First-principles data

CuAlBr4 (I-4), on the lattice of CuAlCl4 by PBEsol0 => lowest optical phonon at the zone centre (negative if imaginary) 58.96 cm⁻¹
ZrFe4Au (F-43m, #216) by r²SCAN+rVV10 => volume 14.0 Å³/atom
Cd6SSeTe4 (P3m1, #156) by r²SCAN+D3(BJ)-ATM => formation energy -0.59 eV/atom
TiS2 (P6_3mc, #186), +2.4% biaxial strain parallel to (0001), zero out-of-plane strain by rVV10 => lowest optical phonon at the zone centre (negative if imaginary) 20.50 cm⁻¹
BiGaO2S (P4mm, #99) by DFT (PBEsol) => mean electron effective mass 0.29 m_e
WZnAl2 (I4/mmm, #139) by DFT (PBEsol) (remark: without LO-TO splitting) => highest zone-center phonon frequency 395 cm-1
CsZnInF6 (P312, #149) by hybrid DFT (HSE06) (remark: doubtful: it includes the strain energy of another functional's geometry) => formation energy -2.69 eV/atom
ordered MoGe0.5Si1.5 (Amm2, #38) by SevenNet-l3i5 (machine-learned potential) => volume 14.1 Å³/atom